Crystal	System	Method	Remark	ε(+2/+1) − E$_{VBM}$, a-In$_2$O$_3$ [eV]
Sn substituting for In, with F added, near the a-HfO$_2$/a-In$_2$O$_3$ interface	0.3 Å into the amorphous In2O3 from interface 1	HSE06	one site in one model; a metastable level; the glass itself may hold the carrier; includes a wider rearrangement of the stack; involves a charge at which the stack's own anions bond to each other; this method missed its lab check	1.50